At the PBEsol on r2SCAN geometries level, an Ga atom occupying an Ta site in amorphous Ta75Si25 (averaged over sites) (remark: not checked against measurements; a learned potential made the glass; some hops end in hardly any well; only 2 sites gave a value; sites were chosen for an easy hop of the host's atom) shows an activation barrier for a jump into an adjacent vacant Ta site of 0.44 eV and a difference in vacancy-mediated diffusion activation energy from Ta self-diffusion, taken as barrier difference less vacancy binding energy of 0.17 eV.